Calculated properties

Mg3ZnSe4 (P-43m) | r2SCAN | NLO coefficient d_powder: 4.66 pm/V | largest second-harmonic generation d coefficient for all-parallel polarisations: 6.37 pm/V | refractive index: 2.169 | Miller coefficient: 0.092 pm/V